At the r2SCAN+rVV10 level, a surface Hf atom (bonded to 4 O and 2 F, and to O of the adsorbate; 3.3 Å below the adsorbate-free surface's top heavy atom) beside intact adsorbed H2O2 on amorphous HfO$_2$ with 6.7 F atoms/nm² (0.84 nm⁻² coverage) (remark: one small patch, and a learned potential made the glass; the surface is metastable, as it has a lower form; a bond of the surface opens) shows a min. Hf-O bond distance of 1.99 Å, a largest bond length d(Hf–O) of 2.16 Å, a min. Hf-F bond distance of 2.09 Å, a largest bond length d(Hf–F) of 2.13 Å and a surface–adsorbate Hf–O bond length of 2.45 Å.